Calculated properties

Task: estimate the r²SCAN result for LaAu2GeSi in I4mm.
Answer: minimum optical phonon frequency ω_min at the Γ point (imaginary modes negative) 42.44 1/cm

Task: estimate the PET-OMat-S (machine-learned potential) result for In5N2P2As in R3m.
Answer: minimum optical phonon frequency ω_min at the Γ point (imaginary modes negative) 32.64 1/cm

Q: What does r²SCAN+D3(BJ) give for HgGaBr4 in P-1?
A: The minimum optical phonon frequency ω_min at the Γ point (imaginary modes negative) is 23.78 1/cm.

Q: What does PBEsol give for Rh2O3(II)-type gallium(III) oxide ([001] axis strained uniaxially by +1%)?
A: The minimum optical phonon frequency ω_min at the Γ point (imaginary modes negative) is 133.2 1/cm.

Q: What does PBEsol give for AlLa2 in P4/mmm?
A: The minimum optical phonon frequency ω_min at the Γ point (imaginary modes negative) is 46.58 1/cm.

Q: What does PBEsol give for L12 TiIr3 ((001)-plane biaxial strain: -1%)?
A: The minimum optical phonon frequency ω_min at the Γ point (imaginary modes negative) is 133.6 1/cm.

Task: estimate the PET-OMAD-S (machine-learned potential) result for CaMgAgAuZn in C222_1.
Answer: minimum optical phonon frequency ω_min at the Γ point (imaginary modes negative) 34.20 1/cm

Q: What does PET-OMat-S (machine-learned potential) give for Ti3AlC in Pm-3m?
A: The minimum optical phonon frequency ω_min at the Γ point (imaginary modes negative) is 225.3 1/cm.

Q: What does rVV10 give for Cu2Ga2S3Se in Cm?
A: The minimum optical phonon frequency ω_min at the Γ point (imaginary modes negative) is -30.75 1/cm.

Q: What does r²SCAN give for strontium orthoplumbate (Sr2PbO4) in I4/mmm?
A: The minimum optical phonon frequency ω_min at the Γ point (imaginary modes negative) is -39.95 1/cm, the orientationally averaged electronic relative permittivity εr,∞ is 4.230, the n∞ (orientational average) is 2.057 and the refractive index difference ne − no is -0.004.

Q: What does HSE06+D3(BJ) give for TlHSe in P-1?
A: The minimum optical phonon frequency ω_min at the Γ point (imaginary modes negative) is 28.05 1/cm.

Q: What does r²SCAN give for CdAl3N in Pm-3m (lattice parameters set to CdSc3N values)?
A: The minimum optical phonon frequency ω_min at the Γ point (imaginary modes negative) is -255.6 1/cm.

Q: What does PBEsol give for In2Ga2N3As in P3m1?
A: The minimum optical phonon frequency ω_min at the Γ point (imaginary modes negative) is 46.76 1/cm.

Q: What does rVV10 give for NbTaS3Te in P3m1 (lattice parameters set to NbVS3Te values)?
A: The minimum optical phonon frequency ω_min at the Γ point (imaginary modes negative) is 23.17 1/cm.

Q: What does HSE06 give for K3Ta2BiO9 in P-3m1 ((0001)-plane biaxial strain: +1.5%)?
A: The minimum optical phonon frequency ω_min at the Γ point (imaginary modes negative) is 117.3 1/cm.

Task: estimate the PBEsol result for In8N5P3 in P3m1.
Answer: minimum optical phonon frequency ω_min at the Γ point (imaginary modes negative) 27.88 1/cm

Q: What does HSE06 give for Mn2FeSn3 in Cmmm (remark: doubtful)?
A: The minimum optical phonon frequency ω_min at the Γ point (imaginary modes negative) is 65.27 1/cm.

Q: What does PBEsol give for Hg5SSe2Te2 in R3m?
A: The minimum optical phonon frequency ω_min at the Γ point (imaginary modes negative) is 14.79 1/cm.

Task: estimate the r²SCAN result for Sc3GaAlN5 in R3m ([0001] axis strained uniaxially by +3%).
Answer: minimum optical phonon frequency ω_min at the Γ point (imaginary modes negative) 59.72 1/cm, orientationally averaged electronic relative permittivity εr,∞ 5.867, n∞ (orientational average) 2.422 and refractive index difference ne − no -0.063

Q: What does r²SCAN give for LaHg3Al in I4mm?
A: The minimum optical phonon frequency ω_min at the Γ point (imaginary modes negative) is 33.92 1/cm.

Q: What does HSE06 give for D022 vanadium trialuminide (under uniaxial strain of +1.6% in the [100] direction, other dimensions fixed)?
A: The minimum optical phonon frequency ω_min at the Γ point (imaginary modes negative) is 223.2 1/cm.

Task: estimate the r²SCAN result for Ca2ZnNi2 in Immm ((100)-plane biaxial strain: -0.8%).
Answer: minimum optical phonon frequency ω_min at the Γ point (imaginary modes negative) 112.7 1/cm

Task: estimate the rVV10 result for Zn4Se3Te in Pmm2 (+5.4% shear strain between [100] and [001]).
Answer: minimum optical phonon frequency ω_min at the Γ point (imaginary modes negative) 43.85 1/cm

Q: What does HSE06 give for Na2InAlSe4 in I-4 (lattice parameters set to Ag2InAlSe4 values)?
A: The minimum optical phonon frequency ω_min at the Γ point (imaginary modes negative) is 31.32 1/cm.

Q: What does r²SCAN give for ScCdNi4 in F-43m ([001] axis strained uniaxially by +2%)?
A: The minimum optical phonon frequency ω_min at the Γ point (imaginary modes negative) is 128.2 1/cm.

Q: What does PBEsol give for Nb2TiSiC4 in P3m1?
A: The minimum optical phonon frequency ω_min at the Γ point (imaginary modes negative) is 85.40 1/cm.

Task: estimate the PBEsol result for Hf3Bi in Pm-3n.
Answer: minimum optical phonon frequency ω_min at the Γ point (imaginary modes negative) 54.55 1/cm

Task: estimate the r²SCAN result for Ti4Pt4Pb3Si in Pmm2.
Answer: minimum optical phonon frequency ω_min at the Γ point (imaginary modes negative) 62.29 1/cm, orientation-averaged phonon thermal conductivity at 300 K 7.880 W/(m·K) and isotopically pure lattice thermal conductivity κ_pure at 300 K, averaged over x, y and z 7.918 W/(m·K)

Task: estimate the PBEsol result for ZnSc2HfO6 in R-3.
Answer: minimum optical phonon frequency ω_min at the Γ point (imaginary modes negative) 122.5 1/cm, orientationally averaged electronic relative permittivity εr,∞ 4.531, n∞ (orientational average) 2.129 and refractive index difference ne − no -0.290

Q: What does r²SCAN+D4 give for orthorhombic magnesium silicon nitride?
A: The minimum optical phonon frequency ω_min at the Γ point (imaginary modes negative) is 223.6 1/cm, the orientationally averaged electronic relative permittivity εr,∞ is 4.065 and the n∞ (orientational average) is 2.016.

Task: estimate the HSE06 result for SrPbTi2SnO8 in Cm (lattice parameters set to SrCaTi2SnO8 values).
Answer: minimum optical phonon frequency ω_min at the Γ point (imaginary modes negative) 63.16 1/cm

Q: What does r²SCAN give for K2PtAs2 in Cmcm?
A: The minimum optical phonon frequency ω_min at the Γ point (imaginary modes negative) is 22.69 1/cm.